First-principles data

Mg₂Si₂P₂SbAs (space group P1) by DFT-r2SCAN → volume 23.5 Å³ per atom
GaIn₅Se₃S₃ (space group P3m1), +2.25% (0001) biaxial strain, out-of-plane dimension fixed by B1WC → calculated band gap 1.04 eV
W₂Nb₃TaC₃ (space group P3m1) by DFT-HSE06 (remark: doubtful: it includes the strain energy of another functional's geometry) → formation energy -0.49 eV per atom
Sn₃Ir₃Ru₃InMg₂ (space group Imm2) by HISS → calculated band gap 0.00 eV
SnIn₂ZnO₆ (space group R3), uniaxial [0001] strain of -2.4% by DFT-r2SCAN → calculated band gap 1.88 eV
AuMgAs (space group P6₃mc) by AM05 → volume 19.1 Å³ per atom
MoTiGeC₃ (space group P3m1) by DFT-HSE06 → volume 12.5 Å³ per atom
LiF (space group P6₃/mmc) by PBE0 → calculated smallest direct gap 10.66 eV [experiment: LiF (rock salt, Fm-3m): band gap = 13.7 eV (mostly low-temperature values)]